Relaxed structures from a DFT study of Zn on Hf's site near the interface of amorphous HfO2 on amorphous InGa3Zn2O8

They can include metastable forms and reference structures, such as a clean host or a free molecule. Learned potentials proposed many of the starting structures, and made any amorphous part.

A periodic cell (Ga30Hf39In10O160Zn21, charge -2), relaxed in r2SCAN:
260
Lattice="11 0 0 0 11 0 0 0 25.96" pbc="T T T"
O 6.274 8.377 0.019
Ga 0.885 4.844 0.159
O 0.643 1.332 0.376
Ga 1.812 9.358 0.545
O 4.287 10.983 0.669
O 4.521 5.745 0.751
O 0.49 8.093 0.842
O 10.279 5.838 0.941
O 3.442 8.447 0.91
Zn 4.774 1.885 0.967
In 9.757 2.43 1.088
O 7.697 9.954 1.321
Zn 7.29 0.846 1.701
O 1.831 5.505 1.661
O 7.185 5.847 1.7
Zn 7.076 7.959 1.782
In 9.79 9.794 1.813
O 1.061 10.368 1.945
Zn 5.698 4.567 2.045
Ga 1.414 1.286 2.124
O 6.218 2.616 2.138
Ga 4.503 9.764 2.088
O 3.168 2.022 2.18
Ga 0.508 6.766 2.255
O 9.015 7.767 2.348
O 0.599 3.022 2.393
O 9.357 0.846 2.47
Ga 8.897 5.607 2.521
In 3.472 6.757 2.451
O 8.911 3.716 2.556
Zn 2.625 3.838 2.69
O 5.233 8.072 2.863
O 5.775 0.052 2.984
O 1.713 7.841 3.152
O 4.238 4.889 3.373
O 3.355 10.15 3.488
Zn 7.547 2.87 3.612
O 10.593 5.793 3.554
Zn 4.056 1.002 3.706
Ga 1.511 9.651 3.73
Ga 0.157 4.061 3.889
O 10.312 9.623 3.973
O 1.181 0.748 4.074
O 8.176 6.03 4.29
In 10.089 0.78 4.503
In 9.06 7.936 4.496
Ga 6.748 10.641 4.469
O 1.894 4.271 4.559
Ga 5.445 7.872 4.717
O 7.101 8.875 4.697
O 8.023 0.959 4.939
O 3.475 6.893 4.876
O 10.242 2.953 5.037
O 6.601 3.543 5.097
Ga 3.467 5.04 5.156
O 3.679 1.964 5.27
Ga 7.217 5.173 5.556
O 1.619 9.306 5.59
O 5.896 6.422 5.717
O 5.86 0.233 5.971
In 1.901 1.234 6.032
Ga 2.76 8.015 6.129
Zn 5.062 2.887 6.179
O 4.574 8.686 6.34
O 9.741 7.881 6.457
O 10.817 0.311 6.553
Zn 0.022 9.297 6.697
Ga 7.451 1.093 6.774
Ga 10.433 3.386 6.812
O 4.07 4.518 6.829
Ga 4.742 10.372 7.125
O 1.047 2.641 7.329
O 10.539 5.14 7.272
O 7.945 5.164 7.272
O 3.028 0.002 7.401
Zn 5.654 7.216 7.417
O 6.305 2.306 7.577
O 9.079 2.296 7.569
Ga 9.11 6.603 7.633
O 2.026 7.429 7.705
O 8.316 10.729 7.76
Ga 9.924 0.604 8.21
O 7.405 7.634 8.209
Zn 0.908 5.885 8.289
O 5.791 10.397 8.61
In 7.678 3.588 8.699
O 0.391 9.8 8.655
Ga 4.183 4.657 8.769
O 4.528 6.66 8.872
Ga 7.445 9.402 8.857
Ga 2.191 10.334 8.917
Zn 1.738 2.654 9.051
O 3.746 2.862 9.145
Zn 5.443 1.555 9.201
O 10.202 6.873 9.214
Ga 2.845 7.392 9.449
O 5.981 4.627 9.532
O 2.364 5.455 9.577
O 3.466 9.176 9.572
O 1.908 0.767 9.979
O 9.902 0.974 10.031
Ga 10.713 8.68 10.028
O 7.161 2.037 10.103
O 8.935 9.298 10.106
In 6.311 6.624 10.188
O 8.847 4.148 10.432
O 6.42 8.816 10.476
O 1.344 7.828 10.592
Ga 9.555 5.84 10.706
Ga 4.867 9.881 10.692
O 4.781 0.701 10.762
O 1.151 3.133 10.807
Ga 8.302 0.911 11.015
Zn 0.466 0.426 11.179
In 3.265 2.001 11.242
O 8.141 6.844 11.156
Ga 1.833 4.843 11.402
Zn 7.293 3.489 11.621
O 3.504 4.03 11.703
O 10.992 5.312 11.679
Ga 7.956 8.779 11.698
O 5.052 6.691 11.845
O 0.046 9.569 11.841
In 10.289 3.121 12.143
O 7.727 10.637 12.203
O 4.546 9.378 12.408
O 8.35 2.063 12.504
Ga 4.707 5.073 12.524
Ga 1.104 8 12.506
O 2.093 6.302 12.808
O 2.813 0.917 12.942
O 10.966 1.24 12.852
O 6.19 4.113 12.959
Zn 5.696 8.034 13.208
O 10.562 7.379 13.393
O 7.6 8.175 13.381
O 1.156 3.625 13.459
Zn 10.304 10.339 13.485
O 9.516 4.343 13.682
Zn 3.468 10.198 13.665
Hf 0.171 5.473 13.916
O 2.091 8.629 14.036
Hf 7.422 0.831 14.124
Hf 1.569 1.835 14.205
O 4.25 5.273 14.346
Zn 8.848 7.281 14.569
O 5.739 2.031 14.713
Hf 3.149 6.952 14.712
O 8.893 10.642 14.776
O 4.898 7.975 14.968
O 0.506 10.782 15.003
Hf 5.676 4.054 15.055
O 8.458 2.11 15.303
O 6.084 10.621 15.281
O 1.662 5.694 15.36
O 3.075 2.494 15.509
O 3.239 10.65 15.533
Zn 8.857 4.179 15.591
O 7.097 5.272 15.577
O 10.063 5.936 15.634
O 0.528 2.061 15.922
Hf 9.9 0.919 16.108
Hf 4.614 1.014 16.119
O 7.936 7.904 16.178
Hf 1.517 9.489 16.183
Hf 6.162 8.878 16.429
O 2.702 7.743 16.592
O 10.979 8.119 16.707
O 5.344 3.911 17.02
Hf 0.623 6.164 17.035
O 0.102 4.104 17.12
Hf 1.874 3.012 17.215
O 10.15 10.412 17.501
O 5.977 1.227 17.62
O 8.423 4.299 17.584
O 5.455 7.234 17.551
Hf 6.888 5.661 17.715
Hf 9.15 8.528 17.726
O 9.48 1.809 17.909
O 3.52 1.851 17.92
O 7.5 9.736 17.896
O 4.938 9.764 17.932
O 2.135 10.112 17.921
O 2.267 4.882 18.039
Hf 3.684 8.125 18.42
O 1.072 1.795 18.671
Hf 9.953 3.677 18.723
O 8.246 6.881 18.67
Hf 5.302 2.868 18.791
O 10.753 5.822 18.896
O 1.671 7.567 19.02
Hf 6.418 10.957 19.206
Hf 10.082 0.431 19.269
Hf 2.682 0.508 19.343
O 6.05 4.808 19.362
O 10.131 8.482 19.551
O 3.866 6.536 19.698
O 6.941 2.12 19.799
Hf 1.785 5.653 19.889
O 4.656 0.95 20.024
O 3.274 9.457 20.112
O 8.361 10.818 20.137
O 8.823 4.559 20.198
O 0.776 10.803 20.228
O 0.72 3.961 20.32
O 4.191 3.453 20.418
Hf 9.465 6.502 20.408
O 9.813 2.116 20.467
Hf 0.965 8.786 20.514
O 6.144 9.733 20.923
Hf 4.777 5.333 21.107
O 2.384 1.611 21.169
Hf 7.695 3.24 21.264
O 0.396 6.818 21.284
O 8.066 7.682 21.329
Hf 0.569 2.348 21.446
O 2.674 5.599 21.726
Hf 8.092 9.628 21.803
O 6.662 4.89 21.946
Hf 4.383 9.038 21.852
O 10.243 9.474 21.949
Hf 4.245 2.005 21.967
O 5.313 7.17 22.032
O 2.298 8.442 22.156
O 6.261 2.135 22.505
O 9.14 5.678 22.465
O 4.254 10.954 22.529
O 4.259 3.959 22.881
Hf 7.238 6.656 22.923
O 8.729 2.779 22.959
Hf 1.644 6.761 23.042
O 0.488 3.466 23.111
O 0.422 0.932 23.222
O 7.175 8.705 23.488
O 8.645 10.769 23.5
Hf 10.646 10.165 23.732
Hf 9.682 4.356 23.849
O 3.188 1.71 24.036
O 0.343 8.217 23.972
O 4.277 8.915 24.022
Hf 7.128 2.198 24.392
O 3.104 6.342 24.406
O 0.321 5.791 24.501
O 5.795 5.945 24.47
Hf 1.278 2.157 24.634
Hf 3.937 10.858 24.551
O 6.081 0.312 24.712
Hf 4.149 4.462 24.745
O 8.467 6.625 24.728
O 8.037 3.946 25.035
O 1.936 10.304 24.958
Hf 7.488 9.931 25.137
Hf 4.628 7.438 25.343
O 5.439 3.006 25.403
Hf 10.198 7.356 25.374
O 10.687 3.493 25.523
O 2.34 3.814 25.459
O 9.591 9.415 25.506
Zn 7.221 5.495 25.794
O 8.225 1.305 25.905

A periodic cell (Ga30Hf39In10O160Zn21), relaxed in r2SCAN:
260
Lattice="11 0 0 0 11 0 0 0 25.96" pbc="T T T"
Ga 0.849 4.825 0.178
O 0.588 1.289 0.389
Ga 1.814 9.309 0.552
O 4.509 5.714 0.707
O 0.61 7.935 0.724
O 4.304 10.955 0.655
O 10.239 5.804 0.92
O 3.468 8.431 0.904
Zn 4.753 1.867 0.98
In 9.702 2.413 1.091
O 7.656 9.931 1.329
Zn 7.251 0.832 1.72
O 1.817 5.474 1.668
O 7.194 5.852 1.676
Zn 7.083 7.947 1.803
In 9.746 9.816 1.854
O 0.987 10.302 1.919
Ga 1.373 1.26 2.132
O 6.207 2.59 2.13
Zn 5.73 4.549 2.081
Ga 4.508 9.748 2.097
O 3.133 1.989 2.156
Ga 0.488 6.745 2.243
O 9.067 7.774 2.325
O 0.569 3.005 2.378
O 9.306 0.844 2.486
O 8.859 3.686 2.548
Ga 8.882 5.563 2.539
In 3.454 6.742 2.453
Zn 2.628 3.811 2.674
O 5.239 8.05 2.848
O 5.76 0.033 3.007
O 1.68 7.83 3.137
O 4.242 4.877 3.34
O 3.314 10.144 3.443
O 10.579 5.759 3.536
Zn 7.541 2.817 3.644
Zn 4.039 0.983 3.694
Ga 1.476 9.636 3.722
Ga 0.18 4.045 3.889
O 1.16 0.726 4.043
O 10.29 9.634 4.004
O 8.162 6.028 4.287
In 10.079 0.786 4.531
O 1.915 4.263 4.536
In 9.073 7.918 4.498
Ga 6.758 10.643 4.49
Ga 5.478 7.843 4.699
O 7.12 8.87 4.665
O 3.496 6.88 4.834
O 8.017 0.99 4.946
O 10.254 2.947 5.035
O 6.563 3.575 5.057
Ga 3.491 5.025 5.138
O 3.677 1.957 5.247
Ga 7.244 5.152 5.597
O 1.62 9.305 5.577
O 5.926 6.417 5.733
O 5.891 0.234 5.993
In 1.906 1.214 6.01
Ga 2.781 8.019 6.079
Zn 5.071 2.862 6.165
O 4.592 8.681 6.296
O 9.762 7.874 6.455
O 10.847 0.335 6.572
Zn 0.014 9.322 6.688
Ga 7.483 1.106 6.81
Ga 10.466 3.385 6.808
O 4.08 4.508 6.814
Ga 4.766 10.35 7.107
O 10.606 5.147 7.216
O 1.098 2.656 7.303
O 8.002 5.111 7.304
O 3.063 0.002 7.374
Zn 5.7 7.26 7.407
O 6.325 2.337 7.551
O 9.133 2.315 7.594
Ga 9.161 6.563 7.609
O 2.092 7.423 7.671
O 8.386 10.713 7.731
Zn 1 5.868 8.204
O 7.445 7.616 8.236
Ga 9.945 0.653 8.257
O 0.455 9.795 8.64
O 5.81 10.321 8.599
Ga 4.287 4.651 8.731
In 7.709 3.517 8.829
Ga 7.514 9.407 8.842
O 4.611 6.681 8.876
Ga 2.241 10.333 8.887
Zn 1.887 2.603 8.973
O 3.86 2.847 9.135
Zn 5.545 1.463 9.175
O 10.273 6.833 9.18
Ga 2.916 7.401 9.398
O 6.048 4.63 9.519
O 2.47 5.457 9.512
O 3.511 9.181 9.561
O 7.385 1.661 9.785
O 2.021 0.762 9.971
Ga 10.79 8.65 9.976
O 10.057 1.043 10.099
O 9.018 9.242 10.05
In 6.394 6.623 10.16
O 6.519 8.844 10.524
O 8.938 4.078 10.561
Ga 9.66 5.81 10.65
O 1.409 7.796 10.565
Ga 4.923 9.867 10.665
O 4.92 0.69 10.809
O 1.378 3.159 10.754
Ga 8.382 0.923 11.06
Zn 0.61 0.332 11.182
In 3.408 2.036 11.193
O 8.232 6.768 11.173
Ga 2.023 4.908 11.304
O 0.145 5.275 11.576
O 3.647 4.058 11.724
Ga 8.084 8.718 11.669
O 0.097 9.553 11.817
In 10.552 3.066 11.861
O 5.202 6.623 11.875
O 8.23 10.546 12.297
Zn 7.85 3.945 12.429
O 4.533 9.329 12.377
Ga 1.119 8.036 12.465
O 8.08 2.008 12.551
Ga 4.86 5.038 12.619
O 10.985 1.245 12.818
O 2.11 6.312 12.799
O 2.844 0.945 12.857
Zn 5.719 8.028 13.182
O 10.575 7.339 13.297
O 7.614 8.156 13.349
O 6.241 4.117 13.351
O 9.524 4.275 13.406
Zn 10.061 10.417 13.366
O 1.149 3.545 13.528
Zn 3.45 10.209 13.578
Hf 0.22 5.439 13.755
O 2.069 8.646 14.025
Hf 7.42 0.925 14.184
Hf 1.596 1.713 14.185
O 4.115 5.236 14.354
Zn 8.907 7.39 14.526
Hf 3.106 6.951 14.691
O 0.319 10.724 14.939
O 5.77 1.968 14.951
O 4.894 7.9 14.96
O 8.766 10.681 14.951
O 5.973 10.552 15.174
O 8.596 2.166 15.289
Hf 5.281 3.89 15.292
O 1.563 5.724 15.325
O 9.94 5.874 15.431
O 2.964 10.845 15.374
O 3.249 2.636 15.494
Zn 9.159 4.024 15.46
O 6.566 5.574 15.735
O 0.682 1.922 15.995
O 7.927 7.995 16.126
Hf 1.427 9.485 16.105
Hf 4.594 0.776 16.224
Hf 9.913 0.896 16.152
O 7.361 4.449 16.327
Hf 6.112 8.897 16.337
O 2.632 7.792 16.55
O 10.851 8.073 16.678
Hf 0.402 6.09 16.915
O 10.771 4.05 16.96
Hf 1.951 3.005 17.143
O 4.977 4.077 17.256
O 4.699 9.924 17.522
O 10.047 10.411 17.571
O 5.965 1.27 17.687
O 5.353 7.396 17.678
Hf 9.033 8.556 17.73
O 3.434 1.781 17.918
Hf 6.519 5.796 17.867
O 2.052 10.125 17.862
O 9.456 1.877 17.969
O 2.014 4.862 17.966
O 7.333 9.699 17.985
Hf 3.527 8.255 18.384
O 8.165 6.761 18.556
O 1 1.971 18.712
Hf 5.219 2.849 18.882
Hf 10.35 3.571 18.905
O 10.756 5.753 18.871
O 1.598 7.661 19.076
Hf 6.455 0.062 19.316
Hf 10.025 0.473 19.315
Hf 2.642 0.484 19.364
O 5.979 4.8 19.481
O 3.746 6.49 19.62
O 9.985 8.363 19.559
O 8.738 4.404 19.789
O 6.923 2.147 19.865
Hf 1.754 5.737 19.86
O 4.636 0.964 20.022
O 3.391 9.538 20.036
O 0.735 10.769 20.162
O 8.354 10.839 20.196
Hf 9.38 6.37 20.32
O 0.729 3.979 20.422
O 4.076 3.435 20.45
O 9.866 2.116 20.572
Hf 0.761 8.758 20.579
O 6.153 9.741 20.954
O 2.363 1.543 21.179
Hf 4.651 5.323 21.157
Hf 7.731 3.321 21.303
O 0.293 6.764 21.283
O 8.078 7.593 21.327
Hf 0.592 2.311 21.58
O 2.608 5.609 21.715
Hf 4.353 9.045 21.845
Hf 8.077 9.557 21.839
O 10.223 9.471 21.95
Hf 4.218 2.011 22.034
O 6.549 4.85 21.953
O 5.278 7.164 21.988
O 2.253 8.431 22.069
O 9.018 5.32 22.189
O 6.231 2.152 22.493
O 4.223 10.946 22.526
O 4.187 3.972 22.905
Hf 7.185 6.582 22.879
O 8.686 2.741 23.011
Hf 1.619 6.751 23.057
O 0.41 0.909 23.248
O 0.487 3.458 23.178
O 7.219 8.62 23.503
O 8.64 10.712 23.51
Hf 10.631 10.144 23.775
Hf 9.611 4.363 23.901
O 0.292 8.191 23.936
O 3.158 1.688 24.035
O 4.263 8.892 24
Hf 7.094 2.15 24.397
O 5.805 5.931 24.449
O 3.097 6.344 24.381
O 0.303 5.765 24.479
O 8.582 6.36 24.523
Hf 3.909 10.83 24.559
O 6.053 0.262 24.66
Hf 1.256 2.148 24.691
Hf 4.122 4.452 24.801
O 1.908 10.265 24.959
O 8.015 3.86 25.119
Hf 7.471 9.923 25.163
Hf 4.634 7.426 25.345
O 5.399 2.966 25.386
Hf 10.181 7.326 25.375
O 10.656 3.464 25.53
O 2.316 3.793 25.49
O 9.581 9.356 25.53
Zn 7.211 5.462 25.78
O 8.188 1.205 25.884
O 6.318 8.314 25.949

A periodic cell (Ga30Hf39In10O160Zn21), relaxed in r2SCAN:
260
Lattice="11 0 0 0 11 0 0 0 25.96" pbc="T T T"
Ga 0.83 4.835 0.19
O 0.591 1.321 0.38
Ga 1.804 9.338 0.552
O 4.503 5.734 0.704
O 4.3 10.974 0.65
O 0.549 8.01 0.775
O 10.246 5.822 0.941
O 3.449 8.448 0.905
Zn 4.759 1.883 0.976
In 9.704 2.421 1.086
O 7.669 9.96 1.317
Zn 7.256 0.85 1.712
O 1.82 5.5 1.662
O 7.178 5.855 1.696
Zn 7.078 7.963 1.789
In 9.76 9.821 1.841
O 1.004 10.343 1.923
Ga 1.381 1.283 2.128
O 6.216 2.595 2.128
Zn 5.741 4.551 2.123
Ga 4.507 9.761 2.09
O 3.141 2.012 2.154
Ga 0.497 6.765 2.255
O 9.042 7.79 2.32
O 0.579 3.03 2.371
O 9.317 0.855 2.479
O 8.869 3.701 2.543
Ga 8.885 5.582 2.535
In 3.461 6.758 2.453
Zn 2.629 3.831 2.676
O 5.239 8.065 2.846
O 5.766 0.041 3.003
O 1.693 7.846 3.146
O 4.24 4.892 3.344
O 3.322 10.159 3.445
O 10.584 5.781 3.545
Zn 7.567 2.813 3.644
Zn 4.048 0.997 3.685
Ga 1.487 9.652 3.725
Ga 0.183 4.063 3.887
O 1.167 0.743 4.047
O 10.306 9.64 3.993
O 8.173 6.042 4.285
In 10.089 0.792 4.53
O 1.917 4.283 4.537
In 9.081 7.931 4.494
Ga 6.763 10.649 4.484
Ga 5.484 7.851 4.699
O 7.126 8.878 4.667
O 3.503 6.894 4.842
O 8.025 0.998 4.94
O 10.262 2.958 5.029
O 6.558 3.596 5.023
Ga 3.492 5.042 5.146
O 3.685 1.953 5.247
Ga 7.253 5.16 5.583
O 1.643 9.325 5.588
O 5.93 6.418 5.727
O 5.909 0.23 5.999
In 1.925 1.185 6.013
Zn 5.08 2.873 6.142
Ga 2.796 8.03 6.096
O 4.611 8.685 6.306
O 9.794 7.869 6.442
O 10.859 0.331 6.577
Zn 0.03 9.323 6.698
Ga 7.491 1.103 6.811
Ga 10.501 3.387 6.801
O 4.084 4.509 6.817
Ga 4.793 10.349 7.123
O 10.644 5.141 7.237
O 1.126 2.643 7.296
O 8.034 5.11 7.279
O 3.093 0.002 7.394
Zn 5.737 7.263 7.404
O 6.339 2.357 7.521
O 9.156 2.321 7.575
Ga 9.193 6.562 7.599
O 2.128 7.414 7.691
O 8.406 10.708 7.717
Zn 1.041 5.858 8.23
O 7.485 7.609 8.215
Ga 9.949 0.669 8.251
O 0.494 9.768 8.645
O 5.836 10.313 8.617
Ga 4.311 4.653 8.729
In 7.734 3.528 8.793
Ga 7.548 9.392 8.831
Zn 1.948 2.581 8.949
O 4.647 6.681 8.869
Ga 2.269 10.317 8.899
Zn 5.548 1.515 9.176
O 3.9 2.847 9.152
O 10.312 6.831 9.174
Ga 2.957 7.392 9.421
O 6.075 4.623 9.518
O 2.527 5.448 9.547
O 3.538 9.175 9.592
O 7.417 1.65 9.707
O 2.028 0.75 9.974
Ga 10.824 8.63 9.976
O 9.05 9.217 10.037
O 10.065 1.045 10.095
In 6.398 6.609 10.178
O 8.995 4.065 10.516
O 6.544 8.809 10.507
Ga 9.704 5.808 10.64
O 1.443 7.77 10.586
O 1.452 3.152 10.729
Ga 4.975 9.88 10.651
O 4.948 0.706 10.808
Ga 8.358 0.932 11.034
Zn 0.616 0.305 11.186
In 3.407 1.996 11.229
O 8.254 6.738 11.157
Ga 2.083 4.881 11.347
O 0.186 5.265 11.566
Ga 8.103 8.692 11.649
In 10.613 3.068 11.776
O 3.707 4.006 11.799
O 0.113 9.512 11.82
O 5.15 6.644 11.87
O 8.2 10.534 12.235
Zn 7.958 3.934 12.367
O 4.646 9.402 12.394
O 7.842 1.995 12.486
Ga 1.137 7.975 12.478
Ga 4.888 5.054 12.647
O 2.737 0.84 12.835
O 10.873 1.241 12.775
O 2.174 6.25 12.829
Zn 5.745 8.032 13.186
O 6.442 4.389 13.332
O 10.602 7.272 13.306
O 7.652 8.121 13.337
Zn 10.03 10.375 13.291
O 1.208 3.527 13.426
O 9.583 4.185 13.405
Zn 3.447 10.147 13.577
Hf 0.207 5.37 13.781
O 2.095 8.577 14.026
Hf 7.303 0.913 14.122
Hf 1.517 1.715 14.144
O 4.299 5.224 14.473
Zn 8.897 7.311 14.549
Hf 3.136 6.88 14.716
O 5.651 2.081 14.849
O 8.704 10.648 14.807
O 0.316 10.677 14.901
O 4.882 7.931 14.953
O 8.443 2.162 15.23
O 5.908 10.631 15.228
Hf 5.73 4.041 15.262
O 1.597 5.634 15.337
O 3.049 10.67 15.423
O 2.989 2.419 15.495
O 9.979 5.841 15.47
Zn 9.044 4.039 15.731
O 0.439 1.993 15.856
Hf 9.81 0.827 15.991
O 7.287 4.992 16.114
O 7.862 7.956 16.12
Hf 1.44 9.461 16.081
Hf 4.466 0.936 16.151
Hf 6.076 8.933 16.361
O 2.605 7.719 16.575
O 10.84 8.082 16.666
Hf 0.489 6.125 16.946
O 10.863 4.078 16.998
Hf 1.765 2.989 17.101
O 5.11 4.077 17.181
O 9.988 10.474 17.512
O 5.834 1.26 17.632
O 5.358 7.29 17.591
Hf 9.025 8.53 17.707
O 9.096 1.743 17.81
O 8.52 3.088 17.838
O 4.747 9.823 17.756
O 1.986 10.145 17.847
O 3.323 1.842 17.935
Hf 6.583 5.768 17.88
O 7.348 9.7 17.936
O 2.059 4.826 17.994
Hf 3.544 8.173 18.403
O 0.763 1.942 18.612
O 8.2 6.774 18.577
Hf 5.165 2.851 18.839
Hf 10.253 3.667 18.921
O 10.739 5.752 18.885
O 1.596 7.591 19.035
Hf 6.347 0.003 19.243
Hf 9.994 0.434 19.293
Hf 2.593 0.475 19.349
O 6.062 4.725 19.497
O 10.033 8.439 19.519
O 3.788 6.48 19.634
O 6.812 2.062 19.84
Hf 1.763 5.683 19.878
O 4.538 0.937 19.997
O 8.795 4.538 20.071
O 3.2 9.494 20.065
O 8.301 10.824 20.148
O 0.678 10.809 20.191
O 9.778 2.122 20.445
O 4.074 3.462 20.444
O 0.709 3.967 20.445
Hf 9.408 6.483 20.407
Hf 0.851 8.774 20.539
O 6.075 9.752 20.921
O 2.287 1.605 21.128
Hf 7.598 3.296 21.218
Hf 4.676 5.335 21.201
O 0.337 6.806 21.259
O 7.99 7.665 21.273
Hf 0.49 2.292 21.555
O 2.619 5.633 21.728
Hf 8.037 9.606 21.81
Hf 4.307 9.052 21.861
O 10.195 9.46 21.926
Hf 4.152 2.025 22.015
O 6.586 4.895 21.985
O 5.25 7.188 22.004
O 2.231 8.45 22.124
O 9.085 5.646 22.373
O 6.167 2.162 22.478
O 4.165 10.966 22.51
O 8.651 2.833 22.899
O 4.185 3.997 22.907
Hf 7.206 6.647 22.922
Hf 1.595 6.761 23.075
O 0.382 0.918 23.233
O 0.429 3.461 23.152
O 7.199 8.673 23.495
O 8.621 10.759 23.48
Hf 10.601 10.143 23.742
Hf 9.596 4.394 23.876
O 0.274 8.199 23.944
O 3.127 1.715 24.008
O 4.258 8.924 23.999
Hf 7.069 2.183 24.363
O 5.781 5.961 24.448
O 3.075 6.37 24.392
O 0.282 5.783 24.497
O 6.037 0.296 24.642
Hf 3.893 10.861 24.553
Hf 1.228 2.173 24.67
O 8.496 6.469 24.666
Hf 4.109 4.48 24.807
O 1.907 10.285 24.957
O 7.987 3.894 25.06
Hf 7.463 9.963 25.157
Hf 4.622 7.452 25.347
O 5.387 2.984 25.375
Hf 10.162 7.347 25.394
O 10.629 3.489 25.522
O 2.295 3.813 25.473
O 9.565 9.394 25.503
Zn 7.171 5.463 25.801
O 8.17 1.246 25.859
O 6.285 8.371 25.956
